formula & symmetry & functional & remark & energy relative to the C2221 structure [meV/atom] \\
\hline
SiO2 & P6222 & PBE & doubtful: it includes the strain energy of another functional's geometry & 9.06 \\